Calculated properties

- Be1 Cu2 O4 Si1 (I-42m): r2SCAN+rVV10 density 4.99 g/cm³, cohesive energy 5.47 eV/atom